Computed values

Within r2SCAN+rVV10, Ag3Sn5Bi2 in P3m1, No. 156 is found to have a density of 7.50 g/cm³, an energy above competing phases of 23 meV/atom, a cohesive energy of 3.17 eV/atom and a states at Fermi level of 0.15 per eV per atom.
Within r2SCAN+DMFT at 600 K with a fixed double counting, paramagnetic, Hf2FeRh2Sn2 in P-4m2 (double counting: fixed, bands: r2scan, kelvin: 600) is found to have a paramagnet's gap by DMFT of 0.0 eV, a paramagnet's largest lasting local moment along one axis by DMFT of 0.84 μB and a largest instantaneous local moment along one axis by DMFT of 1.77 μB.